## TiTaC$_2$ (P4mm)
MS2 results
remark: doubtful: it includes the strain energy of another functional's geometry
formation energy from the elements: -0.80 eV atom⁻¹

## TiHf2B6 (P6/mmm)
r2SCAN results
formation energy from the elements: -1.07 eV atom⁻¹

## RbO (Cmce)
GAM results
remark: doubtful: it includes the strain energy of another functional's geometry
formation energy from the elements: -0.81 eV atom⁻¹
experiment: Rb2O2 (Immm): formation enthalpy -472 kJ/mol (298 K)

## Zr2Pd2Ag2InAl (P-4m2)
LDA results
remark: doubtful: it includes the strain energy of another functional's geometry
formation energy from the elements: -0.51 eV atom⁻¹

## CdSnF6 (Fm-3m)
PBEsol+D3(BJ)-ATM results
formation energy from the elements: -2.35 eV atom⁻¹

## NaBeSb (P4/nmm)
HSE06 results
formation energy from the elements: -0.23 eV atom⁻¹

## TiMo$_2$TaSi$_4$ (Pmm2)
PBEsol results
formation energy from the elements: -0.40 eV atom⁻¹

## Ru$_2$B$_3$ (P6$_3$/mmc)
SCAN results
formation energy from the elements: -0.32 eV atom⁻¹

## CaFeBiHfO$_6$ (R3)
WC results
remark: not the ground state
formation energy from the elements: -2.44 eV atom⁻¹

## Cd$_3$HgSSe$_3$ (Pm)
HSE06 results
formation energy from the elements: -0.62 eV atom⁻¹

## TiNb$_5$N$_6$ (P-62m)
HSE06 results
formation energy from the elements: -1.34 eV atom⁻¹

## Mg$_2$CdZnO$_4$ (R3m)
PBEsol results
formation energy from the elements: -1.96 eV atom⁻¹

## Y$_4$N$_3$ (Pm-3m)
PBEsol results
formation energy from the elements: -1.53 eV atom⁻¹

## SnPt$_3$Se$_8$ (C2/m)
r2SCAN+D3(BJ) results
formation energy from the elements: -0.45 eV atom⁻¹

## In$_4$GaP$_4$As (Imm2)
r2SCAN results
formation energy from the elements: -0.38 eV atom⁻¹

## Ca2RhZn3 (R-3m)
SG4 results
formation energy from the elements: -0.35 eV atom⁻¹